[TASK on r²SCAN+rVV10 geometries] Pt(111)/Pca2_1-Hf₀.₅Zr₀.₅O₂(111)/Pt(111) junction in short circuit, 6 cation planes thick, ordered alloy, fcc Pt strained to fit the film, abrupt single-domain model, polarization counted from cubic fluorite, with 1/2 O removed for each outermost cation at its top interface (remark: not checked against measurements; an electrode reconstructed): difference between the polarities in the two interfaces' mean electron barrier (polarized up minus down) = 0.07 eV
[r²SCAN+rVV10] (001)-oriented polar orthorhombic Hf₀.₅Zr₀.₅O₂ (space group Pca2_1) between short-circuited titanium-terminated TiN(111) electrodes, 8 cation planes thick, ordered alloy, rock-salt TiN strained to fit the film, abrupt single-domain model, polarization counted from cubic fluorite, with Al in place of the metal of the electrode's first plane at its top interface (remark: not checked against measurements; electrons in the film probably pin an interface's barrier): difference between the polarities in the two interfaces' mean electron barrier (polarized up minus down) = 0.03 eV